DFT results

When Zn substituting for Sn next to Sb substituting for Sn in rutile tin dioxide (charge +1, spin 1, about C1 symmetry, nucleus: Sn with 6 O at 2.00 to 2.16 Å, 2.16 Å from the atom with the most spin, mean of 2 alike) is calculated with r²SCAN on HSE06 geometries (remark: the isotropic part lacks core polarization), the a_iso(¹¹⁹Sn) is 78.4 MHz and the anisotropic ¹¹⁹Sn hyperfine coupling constant b (A∥ = a + 2b) is 3.05 MHz.